Calculated properties

Task: estimate the r2SCAN+rVV10 result for a surface N atom (bonded to 2 Si, and to C of the adsorbate; 0.2 Å below the adsorbate-free surface's top heavy atom) beside reacted dicobalt hexacarbonyl tert-butylacetylene (split into C12H9Co2O6 (on N and Si) and H (on N)) on clean β-Si3N4(0001) slab (surface coverage 0.67 nm⁻²) (remark: the surface is metastable, as it has a lower form; other products may be lower).
Answer: shortest N–Si bond 1.76 Å, N-Si bond length (max) 1.82 Å and bond length between surface N and adsorbate C 1.36 Å